compound	symmetry	theory	result
CsZnAs	P4/nmm	PET-OMAD-S (machine-learned potential)	elastic stiffness constant C44 23.22 GPa; isotropic Poisson ratio (VRH) 0.192; longitudinal wave velocity of the polycrystalline aggregate 3.079 km/s; transverse acoustic velocity vT in polycrystalline form 1.901 km/s; θD from the mean sound velocity 207.2 K
Al4InNP4	R3m	DFT-PBEsol	E_form -0.43 eV atom⁻¹
Cs4Na4PoTe3	I4mm	DFT (r2SCAN)	harmonic mean of the directional hole effective masses 0.948 m_0; largest normal-mode wavenumber at the simulation cell's Brillouin-zone center 177.2 cm^-1; CsNaPo–CsNaTe mixing energy (P4/nmm endmembers as reference) 1.120 meV per atom
Al2SSeTe	Cc	DFT (r2SCAN)	calculated smallest direct gap 2.949 eV